DFT results

[HSE06//r2SCAN+rVV10] AlN(0001) with 75% of the surface Al atoms terminated by NH2 and 25% by NH3, after replacement of 9.0 NH2/nm² with F, removal of one surface atom as AlF3(g), 1.00 nm² cell (remark: not checked against measurements; an upper bound; the polar slab has an unscreened field): removal energy (at the easiest site found, with any ligands taken from the surface) = 7.01 eV
[HSE06 on r2SCAN geometries] amorphous InGaZnO_x (In/Ga/Zn molar ratio 1/3/6), Ga atom (bonded to 4 O at 1.81 to 1.90 Å), defect-free, quenched sample 4 (remark: such values missed their lab check; a learned potential made the glass): quadrupole coupling C_Q of ⁷¹Ga = -15.1 MHz
[rev-vdW-DF2] tailed-C7 adsorbed on Rh(211), tailed-C7: a ring of six bare carbon atoms with a seventh on it: net Bader charge on the adsorbate = -1.30 e, work function change on adsorption (one adsorbate per 1.07 nm²) = 0.22 eV, highest harmonic wavenumber of the adsorbate = 1224 cm-1
[a collision-limit estimate on ωB97M(2)//PBE0-D3(BJ)] gas-phase reaction ZnMeI → ZnI + Me (remark: not checked against measurements): log10 of an upper bound on the high-pressure rate constant in s⁻¹ (200 °C) = -16.0, log10 of an upper bound on the high-pressure rate constant in s⁻¹ (300 °C) = -10.1, log10 of an upper bound on the high-pressure rate constant in s⁻¹ (400 °C) = -5.9
[r2SCAN] HfZrO4 in Pc, interstitial H, net spin 0 μB at charge +1 and 1 μB at charge 0 (remark: one charge is never the lowest (negative U); the host also self-traps holes; such barriers missed their lab check, and real ones can be far lower): classical capture barrier from the configuration-coordinate curves (hole capture at charge 0) = 1.65 eV
[HSE06] Cl_O defect in a-Ga-Zn-O (Ga/Zn = 1/1), at an O site originally bonded to Ga at 1.83 Å, Ga at 1.84 Å, Zn at 1.98 Å, Fermi level at the conduction band minimum, against ½Cl2 and ½O2 (remark: a learned potential made the glass; not checked against measurements; one site in one model; the ion has left its site, so it's more like an interstitial near a neutral vacancy): formation energy (charge -1) = 2.88 eV
[r2SCAN molecular dynamics] amorphous SiO2 with free OH at a surface density of 1.4 groups/nm², one impact of a neutral 5 eV H atom, incident along the normal, aimed at a point 0.1 Å from the highest Si atom, on a line that passes 1.28 Å from O at the top and 1.96 Å from H 0.1 Å above the top, slab at 0 K, depths below the host's highest atom, negative above it (remark: one trajectory, not a mean; a learned potential made the glass): gain in potential energy (at 13 fs) = 0.53 eV, gain in potential energy (at 15.2 fs) = 0.32 eV, gain in potential energy (at 17.3 fs) = 0.36 eV, gain in potential energy (at 57.9 fs) = 0.32 eV
[transition-state theory on r2SCAN+rVV10] TiN (100), bare, reaction MoCp2H2 → MoH2(C5H5)* + C5H5* (MoCp2H2 = bis(cyclopentadienyl)dihydridomolybdenum) at a full inhibitor layer of aniline (bound by aniline → C6H6N* + ½ H2; 4.5 per nm²), 1.78 nm² cell, gas at 10 Pa (remark: not checked against measurements; from a constrained structure, not a true saddle; its electronic state is in doubt; the final products' energy is unknown; the inhibitors move aside, over an unknown barrier; with estimated vibrations): log10 of the net rate per site in s⁻¹, ignoring competing reactions (150 °C) = -48.2, log10 of the net rate per site in s⁻¹, ignoring competing reactions (250 °C) = -39.1, log10 of the net rate per site in s⁻¹, ignoring competing reactions (350 °C) = -33.0
[r2SCAN+rVV10//rev-vdW-DF2] the reaction Ru(C6H6)(chd)(g) + 2 H2(g) → Ru(s) + C6H6(g) + 3 C2H4(g), chd: 1,3-cyclohexadiene (remark: this method missed its lab check, putting depositions too far uphill): electronic reaction energy = -0.30 eV, reaction free energy with each gas at 1 bar (200 °C) = -1.31 eV, reaction free energy with each gas at 1 bar (300 °C) = -1.56 eV, reaction free energy with each gas at 1 bar (400 °C) = -1.79 eV
[PBEsol on r2SCAN geometries] copper interstitial in amorphous Zr2Al2O7, mean over cells' lowest sites (remark: not checked against measurements; a learned potential made the glass; charge or spin leaves the guest in some cells): transition level above valence band (+1/-1) = 2.98 eV
[rev-vdW-DF2] elementary step SiIN(C(CH3)(NCH3))(CH3)* → SiI* + Me-amd* on the silicon-terminated (111) surface of CoSi2, Me-amd: N,N'-dimethylacetamidinate (remark: not checked against measurements): reaction energy (each species adsorbed separately) = 0.20 eV
[scalar-relativistic r2SCAN] an isolated pair of neutral Zr and Sn atoms, lowest electronic state found, classical scattering by the repulsive part of the potential, by centre-of-mass energy (remark: not checked against measurements): momentum-transfer cross section (at 100 eV) = 5.37 Å², momentum-transfer cross section (at 300 eV) = 3.33 Å², momentum-transfer cross section (at 1000 eV) = 1.86 Å², momentum-transfer cross section (at 3000 eV) = 0.994 Å²